First-principles data

crystal; space group; case; theory; remark; result
ordered Cd0.25Zn0.75Te; #121; -; DFT-PBEsol; -; "C33 65.97 GPa; C44 28.14 GPa; ν (Hill average) 0.310; longitudinal acoustic velocity (polycrystalline average) 3.624 km/s; transverse elastic wave velocity in the polycrystal 1.903 km/s; θ_D^el 205.2 K"
Ti3Pt12Cu; P4/mmm; -; DFT-r2SCAN; -; "C33 351.6 GPa; C44 126.5 GPa; ν (Hill average) 0.320; longitudinal acoustic velocity (polycrystalline average) 4.686 km/s; transverse elastic wave velocity in the polycrystal 2.411 km/s; θ_D^el 326.8 K"
Mn5Pt; #189; cell parameters taken from Mn5Ni; DFT-PBEsol; -; "C33 776.6 GPa; C44 202.8 GPa; ν (Hill average) 0.303; longitudinal acoustic velocity (polycrystalline average) 7.434 km/s; transverse elastic wave velocity in the polycrystal 3.953 km/s; θ_D^el 605.1 K"
Ni2Cu2InSn; #187; -; DFT-PBEsol; -; "C33 280.7 GPa; C44 27.88 GPa; ν (Hill average) 0.419"
TaNbInGe; #164; -; DFT-HSE06; doubtful: it relaxed to a cell whose proportions differ from the given one's by over 8%; "C33 172.5 GPa; C44 113.0 GPa; ν (Hill average) 0.365; longitudinal acoustic velocity (polycrystalline average) 4.149 km/s; transverse elastic wave velocity in the polycrystal 1.913 km/s; θ_D^el 238.8 K"
Mn5Au; #189; -; DFT-PBEsol; doubtful: two programs disagree under PBEsol; C33 474.9 GPa
YLuIn2Al4; #123; -; HSE12s; -; "C33 142.5 GPa; C44 54.19 GPa; ν (Hill average) 0.200; longitudinal acoustic velocity (polycrystalline average) 4.852 km/s; transverse elastic wave velocity in the polycrystal 2.970 km/s; θ_D^el 356.3 K"
ScTi3Bi2P2; #156; -; DFT (LDA); -; "C33 163.9 GPa; C44 97.73 GPa; ν (Hill average) 0.324; longitudinal acoustic velocity (polycrystalline average) 4.758 km/s; transverse elastic wave velocity in the polycrystal 2.428 km/s; θ_D^el 306.1 K"